an extra Al atom on the surface of free-standing puckered monolayer SnS was studied in r2SCAN+rVV10 (remark: one charge is never the lowest in HSE06 (negative U); such values missed their lab check), where its (+1/0) thermodynamic transition level above the valence band edge equals 1.33 eV, its donor ionization energy (+1/0) equals 0.54 eV, its Fermi-level position of the +1/0 charge-state transition, with the vacuum level as zero equals -3.63 eV, its acceptor ionization energy (0/−1) equals 1.41 eV, its (0/−1) thermodynamic transition level below the conduction band edge equals 0.46 eV and its Fermi-level position of the 0/-1 charge-state transition, with the vacuum level as zero equals -3.54 eV.
Within DD-RSH-CAM, Li on Zn's site in MgZn3Se4 (P-43m) (an ordered alloy) (remark: a lower state may be missing; this method missed its lab check) is found to have a (+1/−1) thermodynamic transition level above the valence band edge of 0.50 eV and a (+1/−1) thermodynamic transition level below the conduction band edge of 2.87 eV.